Simulation summary

DFT-r2SCAN run on LaVSn3 (P63/mmc) finished: wavelength (dip in reflectance) = 580 nm, reflectance (dip in reflectance) = 57 %
DFT-r2SCAN run on V15Ru (Pm-3m) finished: wavelength (dip in reflectance) = 470 nm, reflectance (dip in reflectance) = 53 %
DFT-r2SCAN run on B19′ ZrCu martensite finished: wavelength (dip in reflectance) = 440 nm, reflectance (dip in reflectance) = 43 %
DFT-r2SCAN run on Y4Pt3Au (Pmm2) finished: wavelength (dip in reflectance) = 580 nm, reflectance (dip in reflectance) = 40 %
DFT-r2SCAN run on Sc4ZrIn3 (I4/mmm) finished: wavelength (dip in reflectance) = 410 nm, reflectance (dip in reflectance) = 42 %
DFT-r2SCAN run on cubic titanium(IV) sulfide finished: wavelength (dip in reflectance) = 440 nm, reflectance (dip in reflectance) = 25 %
DFT-r2SCAN run on Nb3InSn (P21/m) finished: wavelength (dip in reflectance) = 450 nm, reflectance (dip in reflectance) = 50 %
DFT-r2SCAN run on ordered ScGa0.5Al1.5 (Pmm2) finished: wavelength (dip in reflectance) = 540 nm, reflectance (dip in reflectance) = 49 %
DFT-r2SCAN run on Mg4Zn3 (R-3) finished: wavelength (dip in reflectance) = 610 nm, reflectance (dip in reflectance) = 79 %
DFT-r2SCAN run on BaIn2Ge2 (I4/mmm) finished: wavelength (dip in reflectance) = 700 nm, reflectance (dip in reflectance) = 48 %
DFT-r2SCAN run on Cs2In7Bi (P-4m2) finished: wavelength (dip in reflectance) = 440 nm, reflectance (dip in reflectance) = 48 %
DFT-r2SCAN run on Zr2MoZn (P4/mmm) finished: wavelength (dip in reflectance) = 500 nm, reflectance (dip in reflectance) = 47 %
DFT-r2SCAN run on BaAuGe (P63/mmc) finished: wavelength (dip in reflectance) = 410 nm, reflectance (dip in reflectance) = 16 %
DFT-r2SCAN run on ordered Ba0.5Ca0.5PdAs (P-3m1) finished: wavelength (dip in reflectance) = 510 nm, reflectance (dip in reflectance) = 29 %
DFT-r2SCAN run on La3Mg2Pd3 (P63/mcm) finished: wavelength (dip in reflectance) = 430 nm, reflectance (dip in reflectance) = 39 %
DFT-r2SCAN run on Ba4Hg3In (I4/mmm) finished: wavelength (dip in reflectance) = 390 nm, reflectance (dip in reflectance) = 48 %